## Cu2CdSiSe4 in I-4, +1.2% biaxial strain in the (001) plane
DFT (PBEsol) results
calculated VBM–CBM gap: 0.4 eV

## ordered Ta0.25Nb0.75N in No. 25, +3% uniaxial strain along [010]
HSE06@PBE results
calculated VBM–CBM gap: 1.0 eV

## ScSbSeTe2, 2D slab
DFT (r2SCAN) results
calculated VBM–CBM gap: 1.2 eV

## ordered MnS0.5Se0.5 in No. 156
PW91 results
remark: not the ground state
calculated VBM–CBM gap: 0.0 eV